{"compound": "2H-WSe2", "space_group": "P63/mmc", "system": "Sn on Se's site", "method": "r2SCAN+rVV10 with HSE06 band edges", "zero-phonon transition energy for electron capture by the q = 0 defect [eV]": 0.87, "relaxation energy for electron capture in charge state 0 [eV]": 0.14, "mean phonon energy Eph for capture of an electron by the 0 charge state [meV]": 18, "lower-bound estimate of the Huang–Rhys parameter S for electron trapping in charge state 0": 7.8, "classical activation energy for non-radiative electron capture by a centre of charge 0 [eV]": 0.97, "emission peak energy for radiative electron capture in charge state 0 [eV]": 0.73}
{"compound": "Y3Ag2Zn9(011)", "space_group": "Immm", "system": "a half layer of Zn termination above Zn and YAgZn", "method": "r²SCAN", "surface energy σ [J m⁻²]": 1.2}
{"compound": "wurtzite ZnO", "space_group": "P63mc", "system": "Cl on O's site next to F on O's site", "method": "PBE0", "Eb (positive means attraction) for Cl_{O}^+ + F_{O}^+ -> (Cl_{O}-F_{O})^2+ [eV]": -0.45}
{"compound": "CaPdPt2O6", "space_group": "Cmmm", "system": "(131) surface, ending in O over CaPtO2", "method": "r²SCAN", "WF [eV]": 5.3}
{"compound": "Sr4SbAsO", "space_group": "I4mm", "system": "H at an interstitial site (H_{i})", "method": "r2SCAN+rVV10 with HSE06 band edges", "(+/-) defect level above the top of the valence band [eV]": 0.80, "(+/-) defect level below the bottom of the conduction band [eV]": 0.94}
{"compound": "Ba2AlS4(010)", "space_group": "P-1", "system": "Ba termination above Ba and 3 S, from the bulk band edges", "method": "r2SCAN+rVV10", "valence band maximum below the vacuum level [eV]": 4.5}
{"compound": "MgCo2B2(001)", "space_group": "I4/mmm", "system": "a half layer of Mg termination above B", "method": "r²SCAN", "WF [eV]": 2.4}
{"compound": "YNiSb", "space_group": "F-43m", "system": "Ge on Sb's site, in the growth that favours it most", "method": "r2SCAN with HSE06 band edges", "formation energy at the VBM for charge state 0 [eV]": 0.53, "formation energy at the VBM for charge state -1 [eV]": 0.55}